Calculated properties

Ba3Zr2S7 (P42/mnm) by r2SCAN+rVV10 -> F_vib(50 K) 30 meV/atom, F_vib(100 K) 25 meV/atom, F_vib(200 K) 3 meV/atom, F_vib(298 K) -30 meV/atom, F_vib(600 K) -173 meV/atom, F_vib(1000 K) -422 meV/atom
RhSnTe (P21/c), holes by HSE06 + SOC -> S (300 K, doping 1e+18 cm⁻³) 392 μV/K, S (300 K, doping 1e+19 cm⁻³) 215 μV/K, S (300 K, doping 1e+20 cm⁻³) 115 μV/K, S (300 K, doping 1e+21 cm⁻³) 49 μV/K
CaCu5-type Pt5Sr by DFT-r2SCAN -> T_c (μ* = 0.10) 0.11 K, T_c (μ* = 0.16) 0.00 K
K4(CO3)2·3H2O (C2/c) by r2SCAN+rVV10 and r2SCAN -> conduction-band Fröhlich electron–phonon coupling constant 4.78, E_b (electron polaron) 201 meV, effective mass of the electron polaron 2.3 mₑ, hole Fröhlich parameter α_h 15.4, effective LO phonon energy ħω_LO 39 meV
Na2AlO4H4Cl (P4/nmm), free carriers (electrons) by HSE06 + SOC -> S (900 K, doping 1e+18 cm⁻³) -536 μV/K, S (900 K, doping 1e+19 cm⁻³) -340 μV/K, S (900 K, doping 1e+20 cm⁻³) -157 μV/K
Al2PdYb (Cmcm) by DFT-r2SCAN -> maximum phonon energy 40 meV
ScYN2 (R-3m) by DFT-r2SCAN -> one-dimensional rms displacement of Y atoms at 298 K 0.055 angstrom, one-dimensional rms displacement of Sc atoms at 298 K 0.064 angstrom, one-dimensional rms displacement of N atoms at 298 K 0.067 angstrom
TiMnLiF6 (P321) by r2SCAN+U (remark: has imaginary modes; without LO-TO splitting) -> maximum zone-center phonon frequency (no LO-TO splitting) 574 cm^-1
ZnCu2SiTe2S2 (C2) by DFT-r2SCAN -> cell volume per atom 21.9 A^3/atom
V5Se4 (C2/m) by DFT-r2SCAN -> F_vib(50 K) 35 meV/atom, F_vib(100 K) 32 meV/atom, F_vib(200 K) 17 meV/atom, F_vib(298 K) -10 meV/atom, F_vib(600 K) -132 meV/atom, F_vib(1000 K) -354 meV/atom
Sn4CaTe5 (I4/mmm) by HSE06 + SOC -> undoped electrical conductivity over relaxation time along the a axis at 300 K 0.0063 ×10¹⁸ per Ω m s, undoped electrical conductivity over relaxation time along the a axis at 600 K 0.38 ×10¹⁸ per Ω m s, undoped electrical conductivity over relaxation time along the a axis at 900 K 2.0 ×10¹⁸ per Ω m s, ratio of c-axis electrical conductivity to relaxation time at 300 K without doping 0.0013 ×10¹⁸ per Ω m s, ratio of c-axis electrical conductivity to relaxation time at 600 K without doping 0.074 ×10¹⁸ per Ω m s, ratio of c-axis electrical conductivity to relaxation time at 900 K without doping 0.44 ×10¹⁸ per Ω m s
NiTi2S4 (C2/m) by DFT-r2SCAN -> nearest-neighbour bond length d(Ni–S) 2.36 angstrom, nearest-neighbour bond length d(Ti–S) 2.41 angstrom
HP2-SiS2, at a temperature of 600 K by DFT-r2SCAN -> phonon frequency below which 50% of the heat is carried for a grain size of 100 nm 49 cm^-1, phonon frequency below which 90% of the heat is carried for a grain size of 100 nm 195 cm^-1
Zn2P2Se6 (R-3), holes in the valence band by HSE06 + SOC -> S (900 K, doping 1e+18 cm⁻³) 707 μV/K, S (900 K, doping 1e+19 cm⁻³) 509 μV/K, S (900 K, doping 1e+20 cm⁻³) 312 μV/K, S (900 K, doping 1e+21 cm⁻³) 126 μV/K
CrSi2 (Fddd), at a temperature of 300 K by DFT-r2SCAN -> lattice contribution to the thermal conductivity 27 W/m-K, isotope-pure lattice thermal conductivity (LTC) 29 W/m-K, lattice contribution to the thermal conductivity with 100 nm grains 19 W/m-K, phonon thermal diffusivity 9.4 mm²/s, volumetric heat capacity at constant volume 2.91 MJ/(m³ K), heat-capacity-weighted anharmonic phonon linewidth as a percentage of frequency 0.49 [experiment: CrSi2 (P6222): thermal conductivity = 10.6 W/(m K) (293 K)]
ZnCa2AsP (Cmc21), at a temperature of 300 K by DFT-r2SCAN -> lattice contribution to the thermal conductivity 2.9 W/m-K, isotope-pure lattice thermal conductivity (LTC) 2.9 W/m-K, lattice contribution to the thermal conductivity with 100 nm grains 2.2 W/m-K, phonon thermal diffusivity 1.7 mm²/s, volumetric heat capacity at constant volume 1.69 MJ/(m³ K), heat-capacity-weighted anharmonic phonon linewidth as a percentage of frequency 1.5
MgCsI3 (P63/mmc) by r2SCAN and r2SCAN+rVV10 -> highest polar longitudinal optical phonon frequency 252 cm^-1
AuOF (R-3), holes in the valence band by HSE06 + SOC (remark: The holes are so heavy that they may hop rather than move in bands, which the calculation assumes) -> S (900 K, doping 1e+18 cm⁻³) 814 μV/K, S (900 K, doping 1e+19 cm⁻³) 616 μV/K, S (900 K, doping 1e+20 cm⁻³) 417 μV/K, S (900 K, doping 1e+21 cm⁻³) 218 μV/K
Tl2MnF5·H2O (Cmcm) by r2SCAN+U+rVV10 -> net magnetic moment μ 0.00 Bohr magnetons per atom
Sr3B2Se6 (C2/c) by r2SCAN+rVV10 -> F_vib(50 K) 38 meV/atom, F_vib(100 K) 33 meV/atom, F_vib(200 K) 11 meV/atom, F_vib(298 K) -21 meV/atom, F_vib(600 K) -160 meV/atom, F_vib(1000 K) -401 meV/atom
MgNaRbP2O7 (Cmc21) by DFT-r2SCAN -> formation energy -2.61 eV atom⁻¹
HgCsBr3 (P3121) by r2SCAN and r2SCAN+rVV10 -> maximum Pockels coefficient r_max 3.43 pm/V, largest EO figure of merit n³r 26.9 pm/V, maximum electro-optic figure of merit n³r/ε (ε along the field) 2.06 pm/V
CoNiSi4 (P4/mmm) by DFT-r2SCAN -> α_a (300 K) 8.7 10⁻⁶/K, b-axis CTE at 300 K 8.7 10⁻⁶/K, axial thermal expansivity α_c at 300 K 7.6 10⁻⁶/K
Pd3Te4 (Fd-3m) by DFT-r2SCAN -> ħω_p 3.6 eV, ⟨v_F²⟩^(1/2) 0.46 ×10⁶ m/s, total density of states at E_F (spin up + spin down) 0.60 per eV per atom, electron–phonon coupling constant λ 0.45, electron-phonon coupling parameter for transport 0.45, phonon energy ħω where cumulative λ_tr(ω) reaches λ_tr/2 11 meV
As2SeS2 (P21/c) by r2SCAN + SOC (remark: The undoped crystal's own electrons and holes change the coefficient by 10 μV/K or more up to 10¹⁸ per cm³ at 900 K, and the second set's often at heavier doping and lower temperature too. Those values hang on the gap, and on giving electrons and holes the same relaxation time. r2SCAN usually makes a gap too narrow. HSE06 gives these bands a gap of 1.80 eV) -> undoped conductivity σ divided by scattering time τ at 600 K 2.8e-05 ×10¹⁸ per Ω m s, undoped conductivity σ divided by scattering time τ at 900 K 0.0032 ×10¹⁸ per Ω m s
CrAg2O4 (Fd-3m), holes in the valence band by HSE06 + SOC -> S (300 K, doping 1e+18 cm⁻³) 579 μV/K, S (300 K, doping 1e+19 cm⁻³) 384 μV/K, S (300 K, doping 1e+20 cm⁻³) 212 μV/K, S (300 K, doping 1e+21 cm⁻³) 103 μV/K
La2GeS5 (P21/c) by DFT-r2SCAN -> La phonon band center 103 cm^-1, Ge phonon band center 212 cm^-1, S phonon band center 228 cm^-1
HfMg6O8 (Fm-3m) by DFT-r2SCAN -> F_vib(50 K) 69 meV/atom, F_vib(100 K) 68 meV/atom, F_vib(200 K) 62 meV/atom, F_vib(298 K) 49 meV/atom, F_vib(600 K) -27 meV/atom, F_vib(1000 K) -183 meV/atom
rhombohedral CsGeCl3 (R3m) by r2SCAN+rVV10 and r2SCAN -> elastic constant C11 26.6 GPa, elastic constant C12 7.2 GPa, elastic constant C13 12.1 GPa, elastic constant C33 21.4 GPa, elastic constant C44 14.1 GPa, elastic constant C14 5.5 GPa
CuBiSrOSe2 (P21/m) by r2SCAN + SOC (remark: The undoped crystal's own electrons and holes change the coefficient by 10 μV/K or more up to 10¹⁸ per cm³ at 600 K and up to 10¹⁹ at 900 K, and the second set's often at heavier doping and lower temperature too. Those values, of which some even have their sign reversed, hang on the gap, and on giving electrons and holes the same relaxation time. r2SCAN usually makes a gap too narrow. HSE06 gives these bands a gap of 1.40 eV) -> undoped conductivity σ divided by scattering time τ at 600 K 0.0040 ×10¹⁸ per Ω m s, undoped conductivity σ divided by scattering time τ at 900 K 0.090 ×10¹⁸ per Ω m s
AsPO5 (P212121), at a temperature of 600 K by DFT-r2SCAN -> median free path of the heat carriers 14 nm, v_median of heat-carrying phonons 4.0 km s⁻¹, median relaxation time τ of the heat carriers 4.0 ps
Sb4Se3S3 (Pmc21) by r2SCAN + SOC (remark: The undoped crystal's own electrons and holes change the coefficient by 10 μV/K or more up to 10¹⁸ per cm³ at 900 K, and the second set's often at heavier doping and lower temperature too. Those values hang on the gap, and on giving electrons and holes the same relaxation time. r2SCAN usually makes a gap too narrow. HSE06 gives these bands a gap of 1.40 eV) -> undoped conductivity σ divided by scattering time τ at 600 K 0.00027 ×10¹⁸ per Ω m s, undoped conductivity σ divided by scattering time τ at 900 K 0.016 ×10¹⁸ per Ω m s